First-principles data

Crystal; Space group; System; Functional; Remark; Isotropic ⁶⁹Ga hyperfine coupling a [MHz]; Axial ⁶⁹Ga hyperfine coupling b (A∥ = a + 2b) [MHz]
wurtzite GaN; P63mc; Mn on Ga's site next to a vacancy of N, charge -1, spin 2, about C1 symmetry, nucleus: Ga with 3 N at 1.97 to 2.02 Å, 2.76 Å from the atom with the most spin; PBEsol on HSE06 geometries; "may be spin-contaminated; the isotropic part lacks core polarization"; -241; -5.99